When mode I cleavage on (210) in cubic titanium monocarbide [Fm3̄m] (4.33 Å × 9.68 Å simulation cell, separated along a stepped cut) is calculated with r2SCAN (remark: not checked against measurements; may depend on the slab's thickness), the relaxed work of separation (both faces together, for the lowest structure found in r2SCAN) is 5.37 J/m². When the surface reaction SiH₃CH₃_ad → SiH₂CH₃_ad + H_ad on Si-terminated Mo₃Si(110) in the presence of 17.7 coadsorbed Mo per nm² (in-plane cell area 1.35 nm²) is calculated with r2SCAN+rVV10//rev-vdW-DF2 (remark: the same calculation in rev-vdW-DF2 missed its lab check on clean surfaces' barriers; an adsorbed state may be short-lived; no saddle, as the path falls straight to the products; a reactant or product has no intact minimum; further bonds break past the saddle), the energy of the proposed path's top above the separately adsorbed products is 1.81 eV. When the band of the antisymmetric C-H stretch of CH3 bonded to N (the lower in wavenumber of 2 such; 4 modes per cell) at the reacting site after the step O-SiMe3* + SiH(NMe2)3 → O-SiH(NMe2)2* + SiMe3(NMe2) (earlier: SiMe3(NMe2) binds at O-H and loses NMe2 as HNMe2) on α-cristobalite SiO2(101) with 4.9 single silanols per nm² (1.6 nm² cell) is calculated with PBEsol (remark: the product may have lower forms), the mean length of the stretching bonds is 1.108 Å. We ran r2SCAN on a Zn atom (bonded to 4 O at 1.94 to 2.01 Å) (the higher in coupling of 2 such) in a-In-Zn-O (cation ratio In:Zn = 1:2) (pristine structure from quench run 7) (remark: such values missed their lab check; a learned potential made the glass) and found that its quadrupole coupling C_Q of ⁶⁷Zn is -15.0 MHz and its field-gradient asymmetry η is 0.41. We ran PBEsol ΔSCF on r2SCAN+rVV10 geometries on a C atom (in C2H5N; bonded to 2 H and N, and to Rh of the surface) of the adsorbed product of the step NMe2* → MeN=CH2* + H* (earlier: NMe2 is adsorbed alone) on clean Rh(111) surface (1.01 nm⁻² coverage) (remark: its lab check passed, but had no case like this; the product may have lower forms) and found that its core-level C 1s binding energy (from the Fermi level, calibrated to one measured line) is 284.15 eV. We ran RPBE//rev-vdW-DF2 on CH3CH2OH adsorbed on Ru(0001) precovered with 1.3 cod per nm² (1.59 nm² cell, cod: 1,5-cyclooctadiene) (remark: the same calculation in rev-vdW-DF2 missed its lab check on clean surfaces) and found that its adsorption energy (negative if bound) is 0.17 eV. When the removal of one surface atom as YBr3(g) on (111) surface of cubic bixbyite Y₂O₃, initially clean, after substitution of 2 Br for each of 4.6 O atoms per nm² (surface area of 1.94 nm² per cell) is calculated with r2SCAN+rVV10 (remark: not checked against measurements; a rebuilt layer, which a real surface needn't reach; an upper bound), the removal energy (at the easiest site found, with any ligands taken from the surface) is 2.70 eV. When a surface O atom (bonded to Hf, and to Si of the adsorbate; accepting an H bond from O; 1.2 Å below the adsorbate-free surface's top heavy atom) beside intact adsorbed SiCl2 on am-HfO₂ with a surface OH concentration of 6.7 per nm² (0.84 nm⁻² coverage) is calculated with r2SCAN+rVV10 (remark: one small patch, and a learned potential made the glass; a bond of the surface opens), the bond length O-Hf is 2.02 Å, the bond length O-Si (to the adsorbate) is 1.66 Å and the hydrogen-bond length from H to its acceptor (accepted from O) is 1.62 Å. We ran r2SCAN+rVV10 on r2SCAN geometries on one impact of a neutral 35 eV Ar atom on bare amorphous Al₂O₃ (perpendicular incidence, aimed at a spot 0.1 Å from the uppermost Al, trajectory missing an Al 0.5 Å below the top by 0.10 Å and an O at the top by 1.69 Å, substrate temperature 0 K) (remark: not checked against measurements; one trajectory, not a mean; a learned potential made the glass) and found that its lasting energy change (of the relaxed slab and whatever left it, at rest, over the untouched slab and the free projectile) is 0.28 eV. When a nearest-neighbor B(C)–Ge(Si) pair in 4H-silicon carbide [P6₃mc] (4H polytype, charge 0, spin 1/2, on the hexagonal site of Si and the quasi-cubic site of C, about C1 symmetry, nucleus: C with 3 Si at 1.88 to 1.89 Å and 1 Ge at 1.99 Å, 3.16 Å from the atom with the most spin) is calculated with HSE06, the principal ¹³C hyperfine value (smallest in size) is 2.38 MHz, the principal ¹³C hyperfine value (middle in size) is 2.47 MHz, the principal ¹³C hyperfine value (largest in size) is 39.7 MHz and the core-polarization part of the isotropic ¹³C hyperfine coupling is -14.2 MHz. When Ti on In's site next to a vacancy of In in bixbyite In2O3 [Ia-3] (on the In site with 6 O neighbours at a mean 2.18 Å and the In site with 6 O neighbours at a mean 2.19 Å, net spin 1 μB at charge -1 and 0 μB at charge -2, in a metastable form at charge -1) is calculated with HSE06 (remark: one charge is never the lowest (negative U); such values missed their lab check), the relaxation energy (charge -1, from the geometry of charge -2) is 0.91 eV, the Huang Rhys factor (charge -1, from the geometry of charge -2) is 28, the effective phonon energy (charge -1, along the -1/-2 configuration coordinate) is 28 meV, the relaxation energy (charge -2, from the geometry of charge -1) is 1.15 eV, the Huang Rhys factor (charge -2, from the geometry of charge -1) is 32 and the effective phonon energy (charge -2, along the -1/-2 configuration coordinate) is 32 meV. When an In atom (neighbours O at 2.05, 2.09, 2.10, 2.18 and 2.24 Å; nearest metal Zn at 2.98 Å; 3.6 Å from the defect) at an O vacancy holding one H (charge 0; as H on metal; the missing O was bonded to 3 In and 1 Zn; nearest metals Zn at 2.3 Å, In at 2.3 Å, In at 2.3 Å, In at 2.6 Å and In at 3.0 Å) in amorphous In-Ga-Zn oxide (In:Ga:Zn = 1:3:6) is calculated with LAK on r2SCAN geometries (remark: a learned potential made the glass; it may ionize in a larger cell; this form is never the stable one in HSE06), the net s spin on the atom (in its PAW sphere) is 0.003 electrons, the net p spin on the atom (in its PAW sphere) is -0.001 electrons and the net d spin on the atom (in its PAW sphere) is 0.000 electrons. When the reaction SbH3(g) → SbH2* + H* (dissociative adsorption; SbH2 goes to the Sn atom and H to the Ge atom) at the two atoms of one dimer (bare Ge and bare Sn) on otherwise hydrogen-covered germanium (001)-(2×1) surface (A = 2.56 nm² per surface cell) is calculated with RPBE//r2SCAN+rVV10 (remark: r2SCAN+rVV10 missed its lab check on barriers; one fragment hasn't reached its own site), the activation barrier (from the adsorbed state) is 0.40 eV and the transition-state energy (relative to the separated reactants) is 0.20 eV. We ran PBEsol ΔSCF on r2SCAN+rVV10 geometries on a surface O atom (bonded to 3 W, and to Si of the adsorbate; 0.2 Å above the adsorbate-free surface's top heavy atom) beside reacted SiMe3Cl (split into C3H9Si (on O) and Cl (on W)) on O(2×1)/W(110) with threefold-hollow adsorption at θ_O = 0.5 (0.88 nm⁻² coverage) (remark: its lab check passed, but had no case like this; other products may be lower) and found that its core-level O 1s binding energy (from the Fermi level, calibrated to one measured line) is 531.86 eV. When wz-CdS (P6_3mc) with 1.39% Al substitution on the Cd sublattice, 2.8×10²⁰ cm⁻³ (periodic doping, neutral charge state, lattice vectors held at pristine r2SCAN+rVV10 values, SOC off) is calculated with TASK on r2SCAN geometries (remark: the same calculation in HSE06 missed its lab check), the theoretical change in the band gap (undoped host with as many electrons in jellium) is -0.025 eV, the rise of the absorption edge (undoped host with as many electrons in jellium) is 0.642 eV, the optical effective mass (undoped host with as many electrons in jellium) is 0.330 m_e and the unscreened plasma energy (undoped host with as many electrons in jellium) is 1.08 eV. We ran B3LYP-D4/C-PCM on the second intermediate in the aqueous cleavage of the Si-O bond of Si(OSiH3)(OH)F-OSiH3 (a cluster model of SiO2) by HF with HCl (3 further explicit waters, etchant at 1 mol/L, its parts already together, associative path; at this point: adduct) and found that its Si-O distance (bond to the leaving group) is 1.867 Å. When thermal ABC-type ALD of Ti₅Si₃ (A = TiCl₄, B = SiHCl₃, C = H₂) on Si/Ti-terminated Ti₅Si₃(0001) (doses: 10 Pa for 2 s then 100 Pa for 10 s then 100 Pa for 10 s, with 5 s purges) is calculated with a mean-field microkinetic model on r2SCAN+rVV10//rev-vdW-DF2 (worse than guessing on published processes) (remark: this model missed its lab check; some by-products' volatility is assumed; etching; that may be false, as this functional puts deposition too far uphill; the amount may depend on the film's assumed reach), the net Si growth per cycle (400 °C) is -5.6 atoms/nm² and the net Ti growth per cycle (400 °C) is -9.4 atoms/nm². We ran HSE06 on an interstitial H atom near the interface of a Si₃N₄ layer on Si(111) (interface 1, 0.3 Å deep in Si, 1 bonded N neighbours when charged +1, 1 bonded Si when charged -1) (remark: one site in one model; its depth differs with its charge) and found that its net spin moment (charge state +1) is 0.00 μB, its length of the H atom's shortest bond, to N (charge state +1) is 1.014 Å and its intrinsic atomic orbital (IAO) charge of the H atom (charge state +1) is 0.31 e. We ran r2SCAN on the Sb(Hf) defect in hafnon (hafnium orthosilicate) (total magnetization (μB): 1 for q = 0, 0 for q = -1) (remark: one charge is never the lowest (negative U); such values missed their lab check) and found that its emission width at 0 K (electron capture at charge 0) is 0.64 eV and its emission width at 0 K (hole capture at charge -1) is 0.57 eV. We ran rev-vdW-DF2 on an ordered monolayer of the thiol C7H8S (R-SH → RS* + ½ H2, R = benzyl) on bare Ag(111) surface (surface density 3.47 molecules per nm², 1 in each cell) (remark: not checked against measurements; without the metal adatoms that real thiolates bind) and found that its reaction energy per molecule (from the uncoated surface and the gas, negative if favourable) is -1.01 eV and its reaction energy per area (from the uncoated surface and the gas, negative if favourable) is -3.5 eV/nm². When Ir diffusing by the vacancy mechanism in tetragonal AlN₂Ti [I4₁/amd] (ordered compound, not a random alloy, X_N–V_N pair (X = migrating atom)) is calculated with r2SCAN, the Bader charge of Ir (in the lowest state) is -2.56 e, the magnetic moment of Ir (in the lowest state) is 0.01 μB, the relaxation volume (in the lowest state) is 18.4 Å³, the shortest Ir-Al distance (in the lowest state) is 2.17 Å, the shortest Ir-Ti distance (in the lowest state) is 2.27 Å and the shortest Ir-N distance (in the lowest state) is 2.40 Å. We ran DD-PBE0 on HSE06 geometries on a nearest-neighbor Ga(Sn)–Hᵢ pair in rutile stannic oxide [P4₂/mnm] (charge +1, spin 1/2, about C1 symmetry, nucleus: Sn with 6 O at 2.00 to 2.18 Å, 2.18 Å from the atom with the most spin) (remark: the isotropic part lacks core polarization) and found that its isotropic ¹¹⁹Sn hyperfine coupling a is 113 MHz and its axial ¹¹⁹Sn hyperfine coupling b (A∥ = a + 2b) is 4.77 MHz. We ran r2SCAN on HSE06 geometries on a nearest-neighbor F(N)–Fe(Ga) pair in wurtzite gallium(III) nitride [P6₃mc] (charge +1, spin 2, about Cs symmetry, nucleus: Ga with 4 N at 1.91 to 1.96 Å, 3.22 Å from the atom with the most spin, mean of 2 alike) and found that its quadrupole coupling eQVzz/h of ⁶⁹Ga is 7.51 MHz and its net spin on the atom (in its Voronoi cell) is 0.011 electrons. When Br bound to the N vacancy in orthorhombic molybdenum mononitride [Pnma] (Br adjacent to 6 Mo and 8 N) is calculated with RPBE on rescaled r2SCAN geometries (remark: not checked against measurements; the small cell strains the interstitial, raising its energy), the binding energy of interstitial Br to the vacancy (positive if they attract, without zero-point energy) is 3.59 eV and the binding energy of interstitial Br to the vacancy (positive if they attract, with zero-point energy from r2SCAN) is 3.58 eV.